Calculated properties

Within r2SCAN meta-GGA, N solute atom at the [1-10]-axis Σ11 symmetric tilt CSL boundary on the (332) plane of fcc Cu (most favorable interstitial site, 1 solute per 1.20 nm² of boundary) (remark: this method missed its lab check) is found to have a ΔE<sub>seg</sub> from a bulk Cu interstitial site (negative = attractive) of -0.72 eV.